Computed values

When Al_Si (5-fold site) in MgLa₂Cu₄Si₃ [C222] (1 in 9) is calculated with r²SCAN, the substitutional energy is 0.7 eV.
We ran r²SCAN on Sc substituting for Ti in TiMo3 [Fm-3m] (1 in 8) and found that its unit-cell edge length a is 6.305 Å, its mean dopant-site bond length (CN = 8) is 2.767 Å and its per-atom volume change ΔV/V_0 is 0.677 %.
When the (110) surface of Y2Nb2C3 [C2/m] (9.7 Å film) is calculated with HISS+SOC (remark: doubtful: it includes the strain energy of another functional's geometry), the surface energy γ is 2.1 J/m2.
When Mg₃Zr₄(0001) surface [P6₃/m] (12.4 Å film) is calculated with r2SCAN+rVV10, the surface energy γ is 1.5 J/m2.
When Hf_Zr in ZrNiGe₂ [P4/nmm] (1 in 8) is calculated with HSE, the DOS near E_F (about ±0.4 eV) is 0.450 states/eV per atom.
We ran r2SCAN+SOC on Pd_Rh (site 1 of 3) in Sr₂Rh₄AgSb₃ [P-4m2] (1 in 16) (remark: doubtful: it includes the strain energy of another functional's geometry) and found that its substitutional energy is 0.1 eV.
When a neutral Zn vacancy (site 1 of 2) in K2Zn3O4 [C2/c] (36-atom cell) is calculated with GGA-PBEsol (remark: doubtful: the moment doesn't fit the electron count, so bands are partly filled on this k-mesh), the total spin magnetic moment of the cell is 1.691 μ_B and the maximum atom-resolved spin moment is 0.162 μ_B.
When BeCdO₂(110) surface [I-42d] (4.9 Å film) is calculated with GGA-PBEsol, the calculated band gap is 1.9 eV.
When Ag substituting for Ir in IrGa4Al [I4/mcm] (12.5% Ag) is calculated with HSE, the DOS near E_F (about ±0.4 eV) is 0.257 states/eV per atom.
When a sheet of PbCdSn2S4 [Pm] (2 layers) is calculated with rVV10 (remark: doubtful: this method may have relaxed the cell to another structure than the given one), the calculated direct gap E_g,dir is 0.297 eV.
We ran GGA-PBEsol on Hf₂Zr₃N₄(10-10) surface [P-3m1] (8.3 Å film) and found that its DOS near E_F (about ±0.2 eV) is 0.572 states/eV per atom.
We ran GAM on AgAu₅Zn₃Ga₆ [C2/m] (far pair) and found that its DOS near E_F (about ±0.4 eV) is 0.369 states/eV per atom.